B2 Mo3 (No. 127)
functional: DFT (r2SCAN)
Bader partial charge averaged over Mo sites: 0.62 e
Bader partial charge averaged over B sites: -0.93 e

O9 Se3 Tl2 (No. 14)
functional: r2SCAN+rVV10
Bader partial charge averaged over Tl sites: 1.74 e
Bader partial charge averaged over Se sites: 2.09 e
Bader partial charge averaged over O sites: -1.08 e

Li1 Pa1 Se3 (No. 15)
functional: r2SCAN+rVV10
Bader partial charge averaged over Li sites: 0.91 e
Bader partial charge averaged over Pa sites: 2.17 e
Bader partial charge averaged over Se sites: -1.02 e

Ag6 Ba12 Ga1 (No. 204)
functional: DFT (r2SCAN)
Bader partial charge averaged over Ba sites: 0.87 e
Bader partial charge averaged over Ag sites: -1.24 e
Bader partial charge averaged over Ga sites: -2.16 e